DFT results

With DFT (r2SCAN), we obtain for MgNi4As2(211) (P4_2/mnm) (NM calculation) a specific surface energy of 1.20 J/m2.